First-principles data

At the DFT-LDA level, PbSb2S2Te2 in R-3m shows a volume per atom of 27.6 Å³/atom. According to GGA-PBEsol, the cobalt platinum nickel silicide CoPtNi2Si4 in Pm ((001) in-plane biaxial strain of -1.2%) has a volume per atom of 12.4 Å³/atom. At the GGA-PBEsol level, the hafnium ruthenium nickel silicide HfRu2NiSi4 in Pm (+1% [001] uniaxial strain) shows a volume per atom of 14.1 Å³/atom. At the r²SCAN level, TaNb3Se8 in P2/m shows a volume per atom of 22.5 Å³/atom. According to WC, Pb2SSe in P4/mmm (+3% [001] uniaxial strain) has a volume per atom of 28.2 Å³/atom. At the SevenNet-0 (machine-learned potential) level, ScGaN2 in P4/mmm (at 6 GPa) shows a volume per atom of 10.5 Å³/atom. According to GGA-PBEsol, the tungsten molybdenum carbide W3Mo2C5 in Cm ((100) in-plane biaxial strain of -0.75%) has a volume per atom of 10.2 Å³/atom. According to PET-OMAD-S (machine-learned potential), Ga3As2Sb in Imm2 has a volume per atom of 24.5 Å³/atom.